Calculated properties

Crystal; Symmetry; Case; Method; Formation energy E_f [eV]
Pt5Nb4Ge5; C2, #5; neutral Pt vacancy (VPt) (8-fold site), relative to the pure elements, supercell of 28 atoms; PET-OMAD-S (machine-learned potential); 2.52